compound & symmetry & method & net spin moment [μB per atom] \\
\hline
NpO$_{6}$Rb$_{2}$Sc & Fm-3m & DFT-r2SCAN & 0.00 \\